First-principles data

## LaAg2Sn [P6_3/mmc, no. 194]
r²SCAN results
a-axis length: 4.813 Å
lattice parameter c: 9.637 Å
mass per unit volume: 8.133 g cm⁻³
⟨dNN⟩: 2.982 Å
shortest interatomic contact: 2.923 Å

## Cd3SnSe4 [I-42m, no. 121], Li substituting for Sn (Li_Sn), 1 in 4
r²SCAN results
a-axis length: 6.208 Å
lattice parameter c: 12.40 Å
average bond length at the dopant site (4 nearest neighbors): 2.567 Å
volume change per atom: -3.768 %

## SrI2-type EuI2, Se substituting for I (Se_I) (3-fold site), 1 in 16
GGA-PBEsol results
a-axis length: 7.656 Å
cell length b: 14.64 Å
lattice parameter c: 8.024 Å
average bond length at the dopant site (3 nearest neighbors): 2.850 Å
volume change per atom: -2.108 %

## NiAlS2 [I-42d, no. 122]
GGA-PBEsol results
a-axis length: 5.163 Å
lattice parameter c: 10.39 Å
mass per unit volume: 3.593 g cm⁻³
⟨dNN⟩: 2.225 Å
shortest interatomic contact: 2.210 Å

## Zn2SeTe [Pmm2], As substituting for Te (site 2 of 2), 16.7% As
r²SCAN results
a-axis length: 4.082 Å
cell length b: 12.45 Å
lattice parameter c: 5.891 Å
average bond length at the dopant site (4 nearest neighbors): 2.410 Å
volume change per atom: -2.310 %

## IrPTe [Pbca, no. 61], As substituting for P (As_P), 1 in 8
r²SCAN results
a-axis length: 6.088 Å
cell length b: 6.112 Å
lattice parameter c: 12.33 Å
average bond length at the dopant site (4 nearest neighbors): 2.498 Å
volume change per atom: 0.882 %

## ZnInPS [R3m, no. 160], Cd substituting for Zn (Cd_Zn), 1 in 7
r²SCAN results
a-axis length: 4.052 Å
lattice parameter c: 19.65 Å
average bond length at the dopant site (4 nearest neighbors): 2.592 Å
volume change per atom: 1.496 %

## ordered In0.625Ga0.25Al0.125N [P3m1, no. 156], Zn substituting for In (Zn_In) (site 1 of 5), 1 in 20
r²SCAN results
a-axis length: 3.379 Å
lattice parameter c: 22.21 Å
average bond length at the dopant site (4 nearest neighbors): 2.036 Å
volume change per atom: -0.949 %

## Fe3Co2Pt [P-3m1, no. 164]
GGA-PBEsol results
a-axis length: 4.047 Å
lattice parameter c: 5.042 Å
mass per unit volume: 11.15 g cm⁻³
⟨dNN⟩: 2.437 Å
shortest interatomic contact: 2.398 Å

## B1 InN, Nb substituting for In (Nb_In), 1 in 16
r²SCAN results
a-axis length: 4.674 Å
average bond length at the dopant site (6 nearest neighbors): 2.211 Å
volume change per atom: 1.199 %

## Nb2MoCo [Fm-3m, no. 225]
GGA-PBEsol results
a-axis length: 6.240 Å
mass per unit volume: 9.314 g cm⁻³
⟨dNN⟩: 2.702 Å
shortest interatomic contact: 2.702 Å

## CaPdAs2 [P21/m], Ga substituting for As (4-fold site), 1 in 16
r²SCAN results
a-axis length: 4.242 Å
cell length b: 4.659 Å
lattice parameter c: 8.666 Å
average bond length at the dopant site (4 nearest neighbors): 2.515 Å
volume change per atom: -0.468 %